DFT results

Within r²SCAN+rVV10, a neutral P vacancy in Mg2P2Se6 (R-3) (P-rich) (remark: ends as Se on P's site beside a vacancy of Se) is found to have a defect formation enthalpy ΔH$_{f}$ of 2.79 eV.

An isolated Te solute atom in Pd$_{21}$Mn$_{11}$ (No. 123) was studied in DFT-r2SCAN (remark: it replaces Pd), where its ΔH$_{sol}$ at saturation equals -0.37 eV and its ΔV on adding the solute equals 7.0 Å³ per solute atom.

Within r²SCAN+rVV10 with HSE06 band edges, a vanadium substitutional on Ga in AlGa$_{7}$Sb$_{8}$ (No. 216) (Wyckoff site 24g, x = 0.0, y = 0.25, z = 0.25) (remark: further charges may be stable) is found to have a zero-phonon line energy E$_{ZPL}$ for capture of a hole by the defect with charge -1 of 0.71 eV, an E$_{rel}$ (h⁺ capture at q = -1) of 0.12 eV, a ⟨ħω⟩ (h⁺ capture, initial q = -1) of 14 meV, a lower limit on the Huang–Rhys factor for hole capture by a center of charge -1 of 8.6, a classical barrier for nonradiative hole capture in charge state -1 of 0.71 eV and a photoluminescence peak energy for radiative recombination of a valence-band hole with the defect in charge state -1 of 0.59 eV.

Within r²SCAN+rVV10 with HSE06 band edges, a Mg$_{Te}$ center in MoMgTeO$_{6}$ (No. 18) (remark: further charges may be stable) is found to have an emission FWHM at 300 K for electron capture in charge state -1 of 0.72 eV.

Within r²SCAN+U, the VBa$_{2}$O$_{4}$ (100) surface (No. 139) (outermost layer VBa2O4, subsurface VBa2O4, from the bulk band edges) is found to have an E$_{vac}$ − E$_{CBM}$ of 1.88 eV.

A Vac$_{Se}$ center in ThK$_{2}$SeS$_{2}$ (No. 12) was studied in r²SCAN+rVV10 with HSE06 band edges (remark: further charges may be stable), where its emission FWHM at 300 K for hole capture in charge state +1 equals 0.47 eV.

Within DFT-r2SCAN, the Ir$_{3}$CaSi$_{7}$ (10$\bar{1}$1) surface (No. 167) (outermost layer Si, subsurface IrSi) is found to have a work function of 4.31 eV.

the CoTiGe (11$\bar{2}$1) surface (No. 189) (outermost layer CoGe, subsurface Ti) was studied in DFT-r2SCAN, where its work function equals 4.48 eV.